Simulation summary

## Rh3Tl2S2 in R-3m
r2SCAN results
Drude plasma energy: 3.0 eV
⟨v_F²⟩^(1/2): 0.32 ×10⁶ m/s
electron–phonon coupling-weighted log-average phonon energy ħω_log: 12 meV
Allen–Dynes root-mean-square phonon frequency ω2: 16 meV
EPC constant λ × second moment of the phonon energy ⟨ω²⟩: 180 meV²
median phonon energy weighted by α²F(ω)/ω: 10 meV

## lanthanum iridium boride (LaIr3B2) in P6/mmm
PBEsol + SOC results
Drude plasma energy: 4.0 eV
⟨v_F²⟩^(1/2): 0.47 ×10⁶ m/s
spin-summed Fermi-level DOS: 0.37 per eV per atom
total e–ph coupling constant: 0.69
electron–phonon transport coupling constant λtr: 0.78
phonon energy ħω where cumulative λtr(ω) reaches λtr/2: 8.7 meV